Calculated properties

ordered Hf₂Ta₀.₅Nb₁.₅O₉ (P1), ISPIN = 1 by r2SCAN+rVV10 -> average volume per atom 10.2 Å^3/atom
Ac₂GeI₂ (R3̄m) by r2SCAN+rVV10 -> magnetization M 0.00 μB/atom
Fe₂LaO₈Si₂ (P1) by r2SCAN+U -> maximum atomic magnetic moment μ_max 3.88 Bohr magnetons, magnetization 0.00 T, magnetic energy difference ΔE = E_other − EFM (lowest-energy other order) -28 meV per magnetic atom
Al₂Co₂Si (P3̄m1) by r²SCAN -> average volume per atom 12.7 Å^3/atom
Co₂O₆OsSr (P3̄1c) by r2SCAN+U -> average volume per atom 13.6 Å^3/atom
AuRbS₃ (C2/c) by r2SCAN+rVV10 -> crystallographic density Dx 4.69 g/cm^3, decomposition energy (negative if stable) 34 meV per atom, cohesive energy Ec 3.30 eV/atom
ordered Cs₀.₅Rb₁.₅S (P2₁/m) by r2SCAN+rVV10 -> magnetization M 0.00 μB/atom
ullmannite NiSSb by PBE -> formation energy -0.32 eV/atom
AsCrOTh (P4/nmm) by r²SCAN -> magnetization M 0.00 μB/atom
F₈FeGe (C2/m) by r2SCAN+U -> magnetic energy difference ΔE = E_other − EFM (lowest-energy other order) -7 meV per magnetic atom
orthorhombic CoTe₂ (Pnnm), double counting: fixed, kelvin: 600 by PBEsol+DMFT at 600 K with a fixed double counting -> magnetic-ion character at the poorer band edge in DMFT, set to 0 if gapless or if a wide band determines the gap 0.0 %
NaLa2Cu3P3 (P63/mcm) by r²SCAN -> average volume per atom 19.6 Å^3/atom